DFT results

Crystal & Space group & Case & Functional & Remark & log10 of the diffusion coefficient in m²/s at 100 °C & log10 of the diffusion coefficient in m²/s at 400 °C & log10 of the diffusion coefficient in m²/s at 800 °C & Activation energy for diffusion from the Arrhenius slope at 400 °C [eV] & log10 of the diffusion pre-exponential factor D$_0$ (m²/s) at 400 °C \\
\hline
tantalum disilicide & #180 & Cl hopping between interstitial positions, in the fastest direction, within the (001) plane & r²SCAN + harmonic transition-state theory & not checked against measurements; one saddle of the network is mostly a move of host atoms, with an assumed prefactor; most of the impurity would be trapped at vacancies, so a measured diffusivity would be lower & -17.2 & -12.6 & -10.5 & 0.76 & -6.9 \\